Q: What does HSE06 give for tetragonal BiIn4Sb3 (space group I4mm) (under 1 GPa)?
A: The near-Fermi-level density of states (DOS, window half-width ≈ 0.2 eV) is 0.209 states/eV per atom.

Q: What does HSE06 give for hexagonal PtSbSr (space group P-6m2)?
A: The near-Fermi-level density of states (DOS, window half-width ≈ 0.2 eV) is 0.460 states/eV per atom and the average vF is 6.258 10⁵ m/s.

Task: estimate the r2SCAN result for hexagonal C2SbSiZr4 (space group P-6m2).
Answer: near-Fermi-level density of states (DOS, window half-width ≈ 0.2 eV) 0.451 states/eV per atom

Task: estimate the HSE12+SOC result for tetragonal As2BaCoRu (space group I-4m2).
Answer: near-Fermi-level density of states (DOS, window half-width ≈ 0.2 eV) 0.272 states/eV per atom

Task: estimate the r2SCAN result for tetragonal Mo3Nb5 (space group P4/mmm) (under biaxial strain of +1% in the (100) plane).
Answer: near-Fermi-level density of states (DOS, window half-width ≈ 0.2 eV) 0.797 states/eV per atom, E(ε) − E(0) 4.500 meV per atom and average in-plane stress (tensile positive) 3.921 GPa

Task: estimate the optPBE-vdW result for orthorhombic CuGaW2 (space group Pmmm).
Answer: near-Fermi-level density of states (DOS, window half-width ≈ 0.2 eV) 0.527 states/eV per atom

Q: What does PBEsol give for B2 ruthenium aluminide (space group Pm-3m)?
A: The near-Fermi-level density of states (DOS, window half-width ≈ 0.2 eV) is 0.773 states/eV per atom and the average vF is 5.698 10⁵ m/s.

Task: estimate the WC result for tetragonal PtV (space group P4/mmm) (under biaxial strain of -1% in the (001) plane).
Answer: near-Fermi-level density of states (DOS, window half-width ≈ 0.2 eV) 0.678 states/eV per atom, average vF 4.743 10⁵ m/s, E(ε) − E(0) 4.745 meV per atom and average in-plane stress (tensile positive) -5.734 GPa

Q: What does PBEsol give for TaNbMoP3 (space group R3)?
A: The near-Fermi-level density of states (DOS, window half-width ≈ 0.2 eV) is 0.413 states/eV per atom, the Hill-averaged shear modulus GH is 134.3 GPa, the Young's modulus E in the Hill approximation is 333.6 GPa, the stiffness matrix element C11 is 318.2 GPa, the stiffness matrix element C12 is 115.3 GPa and the stiffness matrix element C13 is 170.3 GPa.

Q: What does LDA+SOC give for L12 GeNi3 (space group Pm-3m) (-4.5% (111) biaxial strain, out-of-plane dimension fixed) (remark: doubtful: the average over energy may be far from the value at the Fermi level itself, and can even change the other way)?
A: The near-Fermi-level density of states (DOS, window half-width ≈ 0.2 eV) is 0.516 states/eV per atom.

Q: What does r2SCAN-L give for cubic AlPt3 (space group Pm-3m) (+1.6% (110) biaxial strain, out-of-plane dimension fixed)?
A: The near-Fermi-level density of states (DOS, window half-width ≈ 0.2 eV) is 0.758 states/eV per atom, the average vF is 3.734 10⁵ m/s, the E(ε) − E(0) is 11.78 meV per atom and the average in-plane stress (tensile positive) is 7.432 GPa.

Task: estimate the HSE06 result for LaYPdGa (space group Amm2).
Answer: near-Fermi-level density of states (DOS, window half-width ≈ 0.2 eV) 0.604 states/eV per atom and average vF 3.477 10⁵ m/s

Q: What does HSE06 give for tetragonal AuPd3 (space group I4/mmm) (remark: doubtful)?
A: The near-Fermi-level density of states (DOS, window half-width ≈ 0.2 eV) is 1.014 states/eV per atom and the average vF is 3.301 10⁵ m/s.

Task: estimate the PBEsol result for orthorhombic Hf2NZr (space group Immm).
Answer: near-Fermi-level density of states (DOS, window half-width ≈ 0.2 eV) 0.683 states/eV per atom, average vF 3.039 10⁵ m/s, directionally averaged bare plasma frequency 3.745 eV and bulk resistivity × MFP, directional mean 13.59 10⁻¹⁶ Ω m²

Task: estimate the PBEsol result for MnP-type NiSi (space group Pnma).
Answer: near-Fermi-level density of states (DOS, window half-width ≈ 0.2 eV) 0.257 states/eV per atom

Task: estimate the rev-vdW-DF2 result for tetragonal Al2MoPt (space group P4/mmm) (under biaxial strain of -1% in the (001) plane).
Answer: near-Fermi-level density of states (DOS, window half-width ≈ 0.2 eV) 0.708 states/eV per atom, average vF 3.316 10⁵ m/s, E(ε) − E(0) 1.186 meV per atom and average in-plane stress (tensile positive) -1.081 GPa

Task: estimate the GAM result for Ni2As (space group Fm-3m).
Answer: near-Fermi-level density of states (DOS, window half-width ≈ 0.2 eV) 0.856 states/eV per atom, average vF 4.440 10⁵ m/s, Hill-averaged shear modulus GH 37.45 GPa, Young's modulus E in the Hill approximation 102.3 GPa, stiffness matrix element C11 150.1 GPa and stiffness matrix element C12 116.3 GPa

Q: What does HSE06 give for tetragonal CCuNiY2 (space group P4/mmm)?
A: The near-Fermi-level density of states (DOS, window half-width ≈ 0.2 eV) is 0.483 states/eV per atom, the Hill-averaged shear modulus GH is 48.56 GPa, the Young's modulus E in the Hill approximation is 126.3 GPa, the stiffness matrix element C11 is 201.4 GPa, the stiffness matrix element C12 is 35.49 GPa and the stiffness matrix element C13 is 62.40 GPa.

Task: estimate the r2SCAN result for Ti3Pb (space group P63/mmc).
Answer: near-Fermi-level density of states (DOS, window half-width ≈ 0.2 eV) 1.107 states/eV per atom

Q: What does mBEEF give for tetragonal Ag5Hf (space group P4/mmm) (under biaxial strain of +1% in the (001) plane)?
A: The near-Fermi-level density of states (DOS, window half-width ≈ 0.2 eV) is 0.533 states/eV per atom and the average in-plane stress (tensile positive) is 0.868 GPa.

Q: What does LDA give for rhombohedral Cu3VY2 (space group R-3m)?
A: The near-Fermi-level density of states (DOS, window half-width ≈ 0.2 eV) is 1.044 states/eV per atom, the degree of spin polarisation around EF is -0.56 % and the maximum spin magnetic moment on a single atom is 2.416 μB.

Q: What does r2SCAN+SOC give for tetragonal BaGa2In2 (space group I4/mmm) (under 6 GPa)?
A: The near-Fermi-level density of states (DOS, window half-width ≈ 0.2 eV) is 0.192 states/eV per atom.

Q: What does r2SCAN give for tetragonal Ba2O4Y (space group I4/mmm) (remark: doubtful: two programs disagree under PBEsol)?
A: The near-Fermi-level density of states (DOS, window half-width ≈ 0.2 eV) is 1.286 states/eV per atom.

Task: estimate the r2SCAN result for Cr3N (space group P6322).
Answer: near-Fermi-level density of states (DOS, window half-width ≈ 0.2 eV) 0.893 states/eV per atom

Q: What does r2SCAN give for BaLu2Ag3 (space group P4/mmm)?
A: The near-Fermi-level density of states (DOS, window half-width ≈ 0.2 eV) is 0.579 states/eV per atom, the directionally averaged bare plasma frequency is 4.558 eV, the intraband plasma frequency ωp (E ∥ ab) is 5.244 eV, the unscreened plasma frequency along c is 2.708 eV, the bulk resistivity × MFP, directional mean is 14.52 10⁻¹⁶ Ω m² and the basal-plane ρλ is 11.50 10⁻¹⁶ Ω m².

Q: What does PBEsol give for orthorhombic ordered MnFeHf0.5Zr0.5Si2 (space group C222) (shear strain of +3.6% between the [010] and [001] directions)?
A: The near-Fermi-level density of states (DOS, window half-width ≈ 0.2 eV) is 0.607 states/eV per atom, the degree of spin polarisation around EF is -32.03 %, the maximum spin magnetic moment on a single atom is 1.912 μB, the E(ε) − E(0) is 5.328 meV per atom and the τ is 3.552 GPa.

Task: estimate the PBEsol result for A15 AuTa3 (+1% (001) biaxial strain, out-of-plane dimension fixed).
Answer: near-Fermi-level density of states (DOS, window half-width ≈ 0.2 eV) 1.484 states/eV per atom, E(ε) − E(0) 5.544 meV per atom and average in-plane stress (tensile positive) 5.039 GPa

Task: estimate the r2SCAN result for trigonal C4Hf2MoSi (space group P3m1) (+2.25% strain along the [1-100] axis, no transverse cell relaxation).
Answer: near-Fermi-level density of states (DOS, window half-width ≈ 0.2 eV) 0.286 states/eV per atom, E(ε) − E(0) 5.903 meV per atom and tension-positive uniaxial stress 5.946 GPa

Q: What does HSE06 give for Hf4ZnGeC2 (space group P-6m2) (remark: doubtful: the average over energy may be far from the value at the Fermi level itself, and can even change the other way)?
A: The near-Fermi-level density of states (DOS, window half-width ≈ 0.2 eV) is 0.299 states/eV per atom.

Task: estimate the BLYP result for orthorhombic Hf2N4WZr (space group Pmm2).
Answer: near-Fermi-level density of states (DOS, window half-width ≈ 0.2 eV) 0.372 states/eV per atom

Q: What does r2SCAN give for hexagonal Ru3Zn (space group P-6m2) (under biaxial strain of +2% in the (10-10) plane)?
A: The near-Fermi-level density of states (DOS, window half-width ≈ 0.2 eV) is 0.581 states/eV per atom, the average vF is 5.046 10⁵ m/s, the E(ε) − E(0) is 16.72 meV per atom and the average in-plane stress (tensile positive) is 9.452 GPa.

Task: estimate the v2-sregTM result for rhombohedral antimony (space group R-3m) (under biaxial strain of -1.5% in the (10-10) plane).
Answer: near-Fermi-level density of states (DOS, window half-width ≈ 0.2 eV) 0.064 states/eV per atom